rev-vdW-DF2 run on bare RuAl(110), ordered monolayer of the carboxylic acid C19H38O2 (R-COOH → RCOO* + ½ H2, R = octadecyl), 5.32 molecules per nm², 2 per cell (remark: this kind of calculation missed its lab check; r2SCAN+rVV10's magnetism here may be an artefact; such tilts were far too large) finished: mean tilt of the tails from the surface normal = 27 degrees
PBEsol on HSE06 geometries run on Si (elemental silicon), Te-O pair (Te_Si–O_i), charge +1, spin 1/2, about Cs symmetry, nucleus: Si with 4 Si at 2.35 to 2.36 Å, 5.75 Å from the atom with the most spin, mean of 2 alike, the lower in isotropic coupling's size of 2 such (remark: probably depends on the cell's size) finished: net spin on the atom (in its Voronoi cell) = 0.007 electrons
r2SCAN with HSE06 band edges run on CuAu-ordered Ga0.5Al0.5As, interstitial Ni (Ni_i), ordered alloy, elemental reference states for all atomic chemical potentials (remark: a lower state may be missing; not checked against measurements) finished: formation energy with Fermi level in mid gap = 1.46 eV, most stable charge with Fermi level in mid gap = 0.00 e
DD-PBE0 on HSE06 geometries run on monoclinic zirconium(IV) oxide (P21/c), Hg replacing Zr (Hg_Zr), charge -1, spin 1/2, about C1 symmetry, nucleus: Zr with 7 O at 2.06 to 2.29 Å, 2.11 Å from the atom with the most spin (remark: this charge is never the stable one; the isotropic part lacks core polarization) finished: axial ⁹¹Zr hyperfine coupling b (A∥ = a + 2b) = -1.40 MHz
r2SCAN ΔSCF on r2SCAN+rVV10 geometries run on bare amorphous Al2O3, surface O atom (bonded to Al, and to C of the adsorbate; 0.6 Å above the adsorbate-free surface's top heavy atom) beside reacted CF2 (split into CF (on Al and O) and F (on Al)), coverage 0.90 per nm² (remark: its lab check passed, but had no case like this; one small patch, and a learned potential made the glass; other products may be lower) finished: initial-state part of the O 1s shift (relative to the substrate's own line) = 2.08 eV
DFT-r2SCAN run on In2O3 (amorphous), In atom (bonded to 5 O at 2.09 to 2.23 Å) (the higher in coupling of 2 such), quenched, defect-free, sample ID 7 (remark: such values missed their lab check, which had only other elements; a learned potential made the glass) finished: quadrupole coupling C_Q of ¹¹⁵In = 254 MHz, field-gradient asymmetry η = 0.33
PBEsol on r2SCAN geometries run on additional Ir atom in porous low-k organosilicate (SiCOH) containing two CH3 groups for every three Si, lowest-energy site per supercell, averaged over supercells (remark: not checked against measurements; the glass is a bond-switching model) finished: transition level above valence band (+1/0) = 2.71 eV, transition level above valence band (0/-1) = 3.51 eV
r2SCAN ΔSCF on r2SCAN+rVV10 geometries run on β-Si3N4(10-10) with 4.5 NH2 and 4.5 NH per nm², C atom (in C5H7O2, which has no bond to the surface; bonded to O and 2 C; one of 2 alike) of reacted acetylacetone (enol) (split into C5H7O2 (with no bond to the surface) and H (on N)), coverage 0.76 per nm² (remark: its lab check passed, but had no case like this; other products may be lower) finished: core-level C 1s binding energy (from the vacuum level of the adsorbate-free surface, calibrated to one measured line) = 290.79 eV
r2SCAN with HSE06 band edges run on ordered Mg0.125Zn0.875Se (F-43m), Rh replacing Zn (Rh_Zn), chemically ordered alloy, 4b site, 4 Se neighbors, mean bond length 2.47 Å (remark: less sure for a partly filled d or f shell; the host's gap may be too narrow) finished: transition level above valence band (+1/0) = 0.55 eV, transition level below conduction band (+1/0) = 1.94 eV, transition level above valence band (0/-1) = 2.06 eV, transition level below conduction band (0/-1) = 0.43 eV
DFT-HSE06 run on monoclinic hafnium(IV) oxide (P21/c), W-vacancy pair (W_Hf–Va_O), charge +2, spin 1, on the O site with 3 Hf at a mean 2.08 Å, about C1 symmetry, nucleus: O with 1 W at 2.02 Å and 3 Hf at 2.17 to 2.39 Å, 2.02 Å from the atom with the most spin finished: isotropic ¹⁷O hyperfine coupling a = -1.16 MHz, axial ¹⁷O hyperfine coupling b (A∥ = a + 2b) = -3.67 MHz, quadrupole coupling eQVzz/h of ¹⁷O = -2.30 MHz, field-gradient asymmetry η = 0.58, net spin on the atom (in its Voronoi cell) = 0.091 electrons, net p spin on the atom (in its PAW sphere) = 0.024 electrons
r2SCAN with a full core hole run on amorphous In-Zn-O with In:Zn = 1:5, O atom (neighbours Zn at 1.84 Å (which has 4 O), Zn at 1.98 Å (4 O), Zn at 2.05 Å (5 O), In at 2.16 Å (6 O)), defect-free quenched configuration #3, spectral broadening 1 eV, measured ZnO peak used as the energy calibration standard (remark: such values missed their lab check; a learned potential made the glass) finished: onset of the O K-edge absorption (where the cross-section reaches 0.25 Mb) = 531.95 eV, centroid of the O K-edge absorption (over 528 to 548 eV) = 538.96 eV, peak energy of the O K-edge absorption (1st of 4 peaks) = 533.7 eV, peak energy of the O K-edge absorption (2nd of 4 peaks) = 537.6 eV, peak energy of the O K-edge absorption (3rd of 4 peaks) = 540.9 eV, peak energy of the O K-edge absorption (4th of 4 peaks) = 545.2 eV
DFT-r2SCAN run on interstitial C near the interface of SiO2 on the polar faces of 4H-SiC (model 3), 3.6 Å into the 4H-SiC from interface 2, the C face, (000-1), of 4H-SiC against SiO2, bonded to 1 C + 3 Si at charge +2, bonded to 1 C + 3 Si at charge -2 (remark: one site in one model; the same calculation in HSE06 missed its lab check) finished: effective correlation energy U (charge +1) = 0.74 eV
HISS + one-dimensional multiphonon theory with HSE06 coupling run on zinc-blende SiGe (F-43m), Zn on Si's site, an ordered alloy, net spin 1 μB at charge -1 and 0 μB at charge -2 (remark: other routes probably dominate; such values missed their lab check badly, and real capture can be far faster) finished: direct multiphonon capture cross-section at 300 K (electron capture at charge -1) = 5e-22 cm²
r2SCAN+rVV10 run on α-cristobalite SiO2(101) with 4.9 single silanols per nm², band of the antisymmetric C-H stretch of CH3 bonded to N (the lower in wavenumber of 2 such; 5 modes per cell) at the reacting site after the step Hf-O-H* + Zr(NMe2)4 → Hf-O-Zr(NMe2)3* + HNMe2 (earlier: HfCl4 binds at O-H and loses Cl as HCl, then H2O replaces the grafted group's Cl with OH, releasing HCl (three times)), 1.6 nm² cell (remark: such values missed their lab check in r2SCAN+rVV10; the product may have lower forms) finished: harmonic wavenumber of the band's lowest mode = 2968 cm-1, harmonic wavenumber of the band's highest mode = 2987 cm-1
r2SCAN molecular dynamics run on adsorbate-free Mo(110), one impact of a neutral 75 eV Ar atom, normally incident, offset 0.1 Å from the centre of the widest interatomic gap at the top, straight-line path 1.56 Å from an outermost Mo and 1.72 Å from a second outermost Mo, Ts = 0 K (remark: not checked against measurements; an atom ended towards the impact's periodic image; a longer run might end differently; not converged with the k-mesh; one trajectory, not a mean) finished: number of the slab's bonds left broken (between the atoms that remain, after relaxing) = 9, number of new bonds in the slab (between the atoms that remain, after relaxing) = 3
LAK ΔSCF on r2SCAN geometries run on monoclinic HfO2(010) between TiN(001) electrodes, Ti atom (bonded to 5 N at 2.05 to 2.13 Å and 1 O at 2.14 Å; bonded to the added O; 2.1 Å into the electrode from the electrode's outer plane) at interstitial O (2.3 Å into the electrode from the electrode's outer plane) in a stack (remark: atoms' shifts narrowly missed their lab check; one small model of the interface; the stack has a lower, rebuilt form; includes a wider rearrangement of the stack; atoms move off their sites) finished: core-level Ti 2p binding-energy shift (relative to the same atom without the defect) = 0.09 eV
RPBE//rev-vdW-DF2 run on decomposition of AlI3* to AlI2* + I* over Al/Sc-terminated Al3Sc(111) in the presence of preadsorbed atomic bromine (7.7 atoms/nm²), slab cell with a surface area of 1.16 nm² finished: energy of the transition state relative to the gas-phase reactant = 1.81 eV
HSE06 on r2SCAN+rVV10 geometries run on polar orthorhombic (Pca21) HfO2 with Gd on 12.5% of the cation sites and compensating vacancies on 3.12% of the O sites, clamped to the polar phase's (111) plane at +2% biaxial strain, in its own lowest orientation, one quasi-random Hf28Gd4O62 cell (remark: not checked against measurements; 4f levels left out) finished: calculated band gap (counting any defect levels) = 5.4 eV
DFT-r2SCAN run on Y/Mo co-doped orthorhombic Pbcn HfO2 with 12.5% Y and 6.25% Mo on the cation sites, fully relaxed, single Hf26Y4Mo2O64 SQS (remark: not checked against measurements) finished: energy relative to the polar Pca21 phase = 19.2 meV per formula unit
rev-vdW-DF2 run on Ni(CH2CCH2)* on SiCl-precovered Ni-terminated δ-Ni2Si(100) (cell axes ordered b < a < c, 8.6 SiCl per nm²), slab cell with a surface area of 1.05 nm² (remark: this method missed its lab check on clean surfaces; the layer has a lower arrangement that the search missed) finished: formation energy (against Ni(s), CH4(g) and H2(g)) = 5.42 eV
DD-r2SCAN run on ZnO (zinc monoxide), Au replacing Zn (Au_Zn), total spin moment of 0 μB in the +1 charge state and 1 μB in the 0 charge state (remark: a lower electronic state was found; one vibration describes it poorly; such values missed their lab check) finished: Huang Rhys factor (charge +1, from the geometry of charge 0) = 29, effective phonon energy (charge +1, along the +1/0 configuration coordinate) = 39 meV, Huang Rhys factor (charge 0, from the geometry of charge +1) = 47, effective phonon energy (charge 0, along the +1/0 configuration coordinate) = 41 meV
DFT-PBEsol run on 2H-WSe2 (P63/mmc), N on Se's site next to a vacancy of Se, 2H polytype, at the measured lattice, charge 0, C1 but nearly C3v symmetry finished: mean distance from N to 3 W neighbours (for the defect's N) = 1.948 Å
DFT-HSE06 run on O-site N with added F close to the a-SiO2/a-InGaZnO4 interface, at a depth of 3.0 Å in amorphous InGaZnO4 from interface 1 (remark: one site in one model; its depth differs with its charge) finished: net spin moment (charge state +6) = 0.00 μB
harmonic transition-state theory on rev-vdW-DF2 run on reaction Rh(EtCp)(cod)* → Rh(cyclo[C(CHCH3)CHCHCHCH])(cod)* + H* on Rh(211), cod: 1,5-cyclooctadiene (remark: this method missed its lab check on barriers; an adsorbate's ring lies on the surface, and has nearly left its metal) finished: log10 of the forward rate constant in s⁻¹ (200 °C) = 8.4, log10 of the forward rate constant in s⁻¹ (300 °C) = 9.2, log10 of the forward rate constant in s⁻¹ (400 °C) = 9.7
RPBE at r2SCAN's lattice run on tetragonal SrTiO3 (I4/mcm), interstitial H, charge +1, C1 but nearly C2v symmetry, local vibrational mode: the highest of 2, mainly a stretch of O-H (remark: the perfect host has unstable modes in r2SCAN) finished: harmonic wavenumber = 3484 cm-1
r2SCAN + Kubo-Greenwood on PBEsol geometries run on Ru (elemental ruthenium) (P63/mmc), Mo randomly substituted for Ru, mean over directions with stationary atoms, 12.0 defects for every 100 sites of the host lattice finished: residual resistivity = 15.0 μΩ cm, residual resistivity per defect concentration = 1.3 μΩ cm per % of sites
DFT-r2SCAN run on α-Ga2O3 (R-3c) with Ge at 6.25% of the Ga positions and a dopant density of 2.6 × 10²¹ /cm³, periodically doped with neutral impurities, r2SCAN cell parameters from before doping, excluding SOC (remark: the same calculation in HSE06 missed its lab check) finished: optical effective mass (undoped host with as many electrons in rigid bands) = 0.538 m_e, unscreened plasma energy (undoped host with as many electrons in rigid bands) = 2.58 eV
B3LYP-D4/C-PCM run on the aqueous oxidation of the Si-P bond of SiH2(OH)-PH2 (a cluster model of phosphorus-doped silicon) by H2O2 with NH3, 3 further explicit waters, etchant at 1 mol/L, its parts already together, multistep oxidation (remark: this method missed its lab check) finished: Gibbs energy rise at 25 °C (between the two points that set ωB97M-V's barrier) = 49.8 kJ/mol
PBEsol on r2SCAN geometries run on Be on Ni's site in amorphous Ni50Zr50, mean over sites (remark: not checked against measurements; a learned potential made the glass; only 2 sites gave a value) finished: substitution energy (against bulk Be and bulk Ni) = 0.93 eV
ωB97X-D3(BJ) run on post-reaction complex of the ligand exchange Rh(C2H5)2Cl + Zn(C2H5)2 → Rh(C2H5)3 + Zn(C2H5)Cl in the gas phase, S = 0 finished: Rh-H Mayer bond order (additional bond between the two reactants) = 0.19, C-Zn distance (additional bond between the two reactants) = 2.57 Å, C-Zn Mayer bond order (additional bond between the two reactants) = 0.17, total Hirshfeld charge on the first reactant's atoms = -0.16 e
DFT-PBEsol run on V at the coincidence interface of Mo(110) with Ti-terminated TiN(111), one solute atom per 0.98 nm², matched at 14:13 surface cells, rotated by 0.8°, TiN strained by 0.2% and -2.7% (remark: the same calculation in r2SCAN missed its lab check; an idealized interface, with no sites tried inside the TiN) finished: Rice-Wang change in the work of separation per solute atom (negative if embrittling) (solute on the Mo fracture surface) = -0.13 eV
HSE06 on r2SCAN geometries run on amorphous In-Ga-O with In:Ga = 1:5, Ga atom (bonded to 5 O; 3.50 Å from the defect) at interstitial H (charge -1; as H on metal; nearest metals Ga at 1.6 Å, In at 2.0 Å, In at 3.3 Å, Ga at 3.4 Å and Ga at 3.5 Å) (remark: such values missed their lab check; a learned potential made the glass; usually not the lowest form at this charge) finished: quadrupole coupling C_Q of ⁷¹Ga = -11.3 MHz